Relaxed structures from a DFT study of these cases:
- bulk wurtzite Al0.67Sc0.33N; ordered alloy with zigzag chains of the rarer cation, stress-free
- bulk bcc Mo; stress-free
- a shorted capacitor of wurtzite Al0.67Sc0.33N (0001) between Mo(110) electrodes; 8 cation planes thick, ordered alloy with zigzag chains of the rarer cation, bcc Mo strained to fit the film, abrupt single-domain model

They can include metastable forms, forms that only their symmetry keeps from distorting, and reference structures, such as a clean host or a free molecule. Many lattices were held, and may come from another functional. Learned potentials proposed many of the starting structures, and made any amorphous part.

A periodic stack of film and electrode (48 Al, 48 Mo, 72 N, 12 Nb and 24 Sc atoms), relaxed in r2SCAN+rVV10 with its third lattice vector free:
204
Lattice="5.6364 0 0 -2.8182 14.7152 0 1.6013 -2.8005 31.7188" pbc="T T T"
Al -0.131 3.242 -0.002
Al -0.005 6.533 0.03
Al 2.865 8.078 -0.001
N 2.929 1.799 1.816
N 0.072 3.09 1.839
N 3.056 11.637 1.833
N 0.21 12.851 1.807
N 0.117 6.627 1.898
N 2.929 7.957 1.881
N 5.511 0.009 2.06
N 2.654 4.86 2.086
N -0.078 9.765 2.071
Sc 1.989 -0.053 2.277
Sc 2.032 9.804 2.311
Sc 4.741 4.881 2.396
Al 4.685 1.663 2.487
Al 1.853 3.189 2.481
Al 1.881 6.544 2.508
Al -0.915 8.089 2.466
Al -0.84 11.456 2.482
Al 1.956 13.02 2.463
N 4.618 1.762 4.349
N 1.788 3.069 4.347
N -0.987 7.993 4.345
N -0.956 11.564 4.345
N 1.855 12.903 4.332
N 1.822 6.651 4.379
N 2.076 -0.043 4.467
N -0.78 4.873 4.547
N 2.095 9.787 4.492
Sc 5.628 -0.019 4.828
Sc 0.006 9.77 4.829
Al 2.844 1.632 4.945
Sc 2.764 4.858 4.873
Al 2.874 8.104 4.945
Al 2.895 11.459 4.941
Al 0.073 13.014 4.94
Al 0.021 3.194 4.966
Al 0.039 6.552 4.962
N 2.924 1.738 6.825
N 0.108 3.094 6.838
N 0.118 6.653 6.839
N 2.942 8.002 6.828
N 2.954 11.565 6.819
N 0.134 12.911 6.819
N 5.533 -0.027 6.993
N 2.698 4.867 7.024
N -0.094 9.78 6.995
Sc 1.988 9.786 7.347
Sc 1.973 -0.041 7.365
Al 4.71 1.641 7.427
Al 1.889 3.186 7.437
Sc 4.787 4.878 7.355
Al 1.9 6.558 7.433
Al -0.913 8.108 7.428
Al -0.902 11.458 7.418
Al 1.913 13.009 7.423
N 4.635 1.745 9.307
N 1.818 3.09 9.313
N 1.834 6.659 9.315
N -0.983 8.009 9.308
N -0.983 11.559 9.298
N 1.833 12.908 9.306
N 2.05 -0.037 9.517
N 4.872 4.88 9.516
N 2.066 9.784 9.5
Sc 2.78 4.872 9.842
Sc -0.02 9.785 9.843
Sc 5.596 -0.029 9.856
Al 2.859 1.65 9.917
Al 0.039 3.189 9.914
Al 0.053 6.566 9.916
Al 2.877 8.105 9.918
Al 2.877 11.464 9.914
Al 0.053 12.996 9.917
N 2.934 1.753 11.789
N 0.116 3.09 11.791
N 0.138 6.67 11.794
N 2.962 8.005 11.797
N 2.954 11.564 11.794
N 0.13 12.893 11.792
N 5.516 -0.027 12.017
N 2.711 4.87 12.012
N -0.093 9.789 12
Sc 1.987 -0.037 12.308
Sc 4.815 4.885 12.305
Sc 1.997 9.784 12.333
Al 4.701 1.664 12.414
Al 1.888 3.181 12.407
Al 1.915 6.57 12.402
Al -0.899 8.109 12.416
Al -0.91 11.463 12.421
Al 1.899 12.989 12.414
N 4.603 1.778 14.289
N 1.795 3.074 14.282
N 1.852 6.673 14.273
N -0.965 8.011 14.295
N -0.992 11.566 14.3
N 1.816 12.88 14.287
N 2.062 -0.039 14.447
N 4.901 4.893 14.466
N 2.083 9.782 14.495
Sc 5.593 -0.024 14.738
Sc 2.795 4.862 14.73
Sc -0.007 9.795 14.824
Al 2.83 1.64 14.907
Al 0.028 3.196 14.896
Al 0.084 6.568 14.886
Al 2.894 8.101 14.905
Al 2.873 11.467 14.922
Al 0.046 13.012 14.907
N 5.461 -0.015 16.829
N 2.86 1.744 16.802
N 0.077 3.093 16.793
N 0.196 6.664 16.769
N 2.994 7.976 16.786
N 2.948 11.586 16.818
N 0.11 12.922 16.795
N 2.727 4.847 16.852
N -0.09 9.8 16.977
Sc 4.786 4.9 17.264
Sc 1.878 -0.04 17.36
Al 4.655 1.615 17.374
Al 1.864 3.245 17.387
Al 1.987 6.495 17.38
Al -0.844 8.11 17.399
Sc 2.014 9.769 17.369
Al -0.899 11.466 17.428
Al 1.898 13.054 17.399
Nb -0.433 9.771 19.894
Nb 4.411 -0.03 20.063
Nb 2.541 2.352 20.136
Nb 5.332 2.444 20.141
Nb 3.308 4.851 20.099
Nb 4.178 7.341 20.139
Nb 3.344 12.205 20.087
Nb 0.52 12.253 20.074
Nb 0.507 4.895 20.228
Nb 1.347 7.362 20.2
Nb 2.39 9.763 20.325
Nb 1.566 -0.059 20.354
Mo -1.331 11.001 22.448
Mo 2.449 -1.271 22.479
Mo 5.247 -1.266 22.468
Mo 0.565 1.198 22.499
Mo 3.425 1.199 22.493
Mo 1.508 3.641 22.476
Mo 4.298 3.631 22.465
Mo 2.392 6.084 22.471
Mo 5.19 6.087 22.481
Mo 0.47 8.55 22.459
Mo 3.335 8.547 22.472
Mo 1.444 11.011 22.465
Mo 1.509 -0.045 24.711
Mo 4.316 -0.028 24.695
Mo 2.441 2.418 24.713
Mo 5.287 2.427 24.697
Mo 0.524 4.869 24.674
Mo 3.34 4.859 24.681
Mo 1.452 7.326 24.651
Mo 4.258 7.32 24.679
Mo -0.447 9.785 24.654
Mo 2.392 9.771 24.679
Mo 0.553 12.235 24.672
Mo 3.355 12.234 24.676
Mo 5.191 6.1 26.841
Mo 0.452 8.566 26.84
Mo 2.457 -1.271 26.942
Mo 5.256 -1.268 26.925
Mo 1.542 3.649 26.946
Mo 4.366 3.638 26.906
Mo 2.375 6.088 26.878
Mo 3.281 8.537 26.943
Mo 1.428 10.977 26.893
Mo 4.266 10.994 26.883
Mo 3.432 1.207 26.953
Mo 6.249 1.172 26.952
Mo 6.092 -2.393 29.004
Mo 1.081 7.539 28.974
Mo 1.709 -0.143 29.131
Mo 5.51 2.359 29.074
Mo 3.489 4.8 29.05
Mo 2.369 9.766 29.089
Mo 4.363 -0.006 29.177
Mo 2.427 2.477 29.172
Mo 0.547 5.065 29.179
Mo -0.645 9.761 29.227
Mo 0.511 12.026 29.153
Mo 3.899 7.092 29.263
N 6.051 -0.949 30.83
N 0.721 8.825 30.818
N 3.187 0.195 30.992
N 3.343 3.843 31.035
N 3.534 10.11 30.99
N 0.617 5.184 31.237
N 0.733 2.118 31.332
N 3.762 7.019 31.476
N 0.809 11.866 31.483
Sc 7.197 -2.742 31.594
Sc 4.27 2.036 31.623
Sc 1.655 6.953 31.595
Al 4.347 -1.166 31.679
Al 4.567 8.678 31.709
Al 1.715 10.244 31.672

A periodic stack of film and electrode (48 Al, 48 Mo, 72 N, 12 Nb and 24 Sc atoms), relaxed in r2SCAN+rVV10 with its third lattice vector free:
204
Lattice="5.6364 0 0 -2.8182 14.7152 0 0.2789 -7.5158 31.6149" pbc="T T T"
Al 2.791 11.448 0.001
N 0.187 3.076 1.746
N 3.02 1.877 1.762
N 0.065 6.736 1.79
N 2.866 8.03 1.791
N 2.902 11.537 1.872
N 0.086 12.888 1.857
N 5.535 -0.024 2.036
N 2.666 4.954 2.092
N -0.169 9.79 2.101
Sc 2.014 0.028 2.274
Sc -0.848 4.873 2.278
Al 4.765 1.678 2.423
Al 1.921 3.234 2.441
Sc 1.914 9.807 2.441
Al 1.878 13.013 2.443
Al 1.829 6.618 2.475
Al -0.999 8.121 2.479
Al -0.965 11.482 2.496
N 4.645 1.789 4.29
N 1.819 3.115 4.302
N 1.758 6.717 4.331
N -1.073 8.005 4.338
N 1.804 12.926 4.321
N -0.768 4.892 4.444
N -1.029 11.586 4.362
N 2.069 0.009 4.45
N 2.009 9.811 4.56
Sc -0.022 -0.003 4.799
Sc 2.773 4.917 4.795
Al 2.868 1.678 4.917
Al 0.04 3.226 4.921
Al -0.01 6.569 4.94
Sc -0.091 9.795 4.881
Al 0.027 13.045 4.924
Al 2.804 8.127 4.981
Al 2.827 11.496 4.965
N 2.928 1.787 6.792
N 0.105 3.125 6.794
N 0.073 6.672 6.812
N 2.893 8.026 6.842
N 2.903 11.593 6.833
N 0.091 12.942 6.804
N -0.127 0.003 6.961
N 2.681 4.908 6.953
N -0.157 9.803 7.02
Sc 1.955 0.012 7.337
Al 4.689 -1.663 7.415
Al 4.705 1.677 7.41
Al 1.883 3.23 7.409
Sc -0.88 4.888 7.352
Al 1.858 6.567 7.423
Al -0.96 8.115 7.441
Sc 1.937 9.815 7.362
Al -0.95 11.503 7.428
N 4.611 -1.767 9.291
N 4.625 1.781 9.291
N 1.805 3.128 9.292
N 1.786 6.668 9.297
N -1.03 8.016 9.312
N -1.025 11.603 9.304
N 2.033 0.011 9.475
N -0.796 4.893 9.489
N 2.019 9.809 9.512
Sc -0.05 0.003 9.84
Sc -0.082 9.809 9.835
Al 2.837 -1.667 9.913
Al 2.846 1.684 9.913
Al 0.027 3.22 9.92
Sc 2.758 4.902 9.863
Al 0.012 6.571 9.921
Al 2.824 8.111 9.914
Al 2.829 11.507 9.909
N 2.912 -1.764 11.787
N 2.925 1.782 11.793
N 0.106 3.122 11.799
N 0.089 6.669 11.793
N 2.9 8.006 11.785
N 2.904 11.61 11.781
N -0.125 0.002 11.978
N 2.684 4.904 12.004
N -0.16 9.806 11.985
Sc 1.955 9.809 12.275
Al 4.687 -1.669 12.412
Sc 1.955 0.009 12.354
Al 4.704 1.675 12.415
Al 1.884 3.219 12.424
Sc -0.864 4.896 12.359
Al 1.859 6.58 12.427
Al -0.961 8.106 12.398
Al -0.957 11.511 12.391
N 1.781 -3.096 14.259
N 4.602 -1.768 14.287
N 4.639 1.765 14.287
N 1.817 3.12 14.297
N 1.768 6.684 14.306
N -1.043 7.995 14.269
N 2.043 9.805 14.401
N 2.036 0.017 14.514
N -0.787 4.892 14.513
Sc -0.064 9.806 14.708
Sc 2.749 4.913 14.844
Al 5.64 -3.231 14.867
Al 2.826 -1.685 14.915
Sc -0.051 -0.012 14.866
Al 2.872 1.692 14.923
Al 0.036 3.207 14.913
Al -0.005 6.588 14.941
Al 2.824 8.134 14.884
N 0.067 -3.14 16.738
N 2.897 -1.806 16.799
N 2.998 1.808 16.804
N 0.134 3.088 16.773
N 0.048 6.71 16.844
N 2.885 8.031 16.772
N -0.161 9.802 16.782
N -0.104 -0.033 17.029
N 2.624 4.919 16.979
Sc 1.903 9.813 17.32
Al 1.851 -3.305 17.354
Al 4.685 -1.7 17.429
Sc 2.002 0.015 17.35
Al 1.904 3.218 17.416
Sc -0.887 4.866 17.373
Al 1.84 6.599 17.414
Al -0.976 8.214 17.401
Al -0.856 1.654 17.47
Mo 0.028 -0.033 19.773
Mo 2.054 4.876 19.764
Mo 0.146 7.267 19.895
Mo 2.987 7.446 19.919
Mo 2.014 -2.416 20.014
Mo 0.983 2.475 19.961
Mo 3.803 2.458 20.001
Mo -1.697 9.854 19.974
Mo 4.833 -2.525 20.063
Mo 2.924 -0.018 20.11
Mo -0.809 4.864 20.13
Mo 1.02 9.809 20.057
Mo 2.898 3.655 22.145
Mo -1.796 6.118 22.127
Mo 1.086 6.128 22.107
Mo -0.823 8.565 22.145
Mo 2.006 8.573 22.121
Mo 0.136 -3.683 22.194
Mo 2.932 -3.683 22.199
Mo 1.045 -1.225 22.181
Mo 3.905 -1.211 22.2
Mo -0.814 1.221 22.158
Mo 1.94 1.199 22.155
Mo 0.131 3.666 22.156
Mo 1.038 -4.921 24.393
Mo 3.864 -4.906 24.375
Mo 2 -2.451 24.416
Mo 4.82 -2.453 24.406
Mo 0.135 0 24.428
Mo 2.95 -0.002 24.413
Mo 1.067 2.444 24.397
Mo 3.882 2.444 24.387
Mo -0.833 4.891 24.358
Mo 1.976 4.889 24.371
Mo 0.101 7.348 24.35
Mo 2.916 7.342 24.354
Mo -1.789 6.121 26.543
Mo 1.963 -6.131 26.587
Mo 4.745 -6.146 26.559
Mo 0.098 -3.687 26.611
Mo 2.924 -3.699 26.594
Mo 1.081 -1.234 26.619
Mo 3.904 -1.229 26.632
Mo -0.78 1.237 26.638
Mo 2.076 1.237 26.648
Mo 0.129 3.671 26.611
Mo 2.971 3.684 26.596
Mo 0.995 6.114 26.55
Nb 2.72 7.459 28.711
Nb 0.969 -4.931 28.869
Nb 1.983 -2.493 28.945
Nb 3.088 -0.112 28.912
Nb 1.295 2.472 28.873
Nb -0.853 4.857 28.892
Nb 1.974 5.027 28.944
Nb 3.75 -4.877 28.994
Nb 4.841 -2.502 29.005
Nb 0.263 0.003 28.958
Nb 3.989 2.413 29.139
Nb -0.127 7.302 29.055
N 5.022 -5.759 30.696
N 2.161 -4.285 30.746
N 1.864 -0.761 30.737
N -0.983 0.51 30.767
N -0.805 4.016 30.945
N 2.207 2.324 31.1
N 2.085 5.373 31.063
N -0.579 -2.627 31.323
N -0.386 7.218 31.308
Al 3.202 -5.805 31.531
Al 0.342 -4.261 31.5
Sc -2.502 7.129 31.473
Sc 3.005 -2.498 31.563
Al 0.153 -0.931 31.551
Al 2.934 0.657 31.559
Sc 0.149 2.251 31.576
Al 0.314 5.478 31.587
